BeOsSn in I4mm | r²SCAN | lowest optical phonon at the zone centre (negative if imaginary): 118.7 cm⁻¹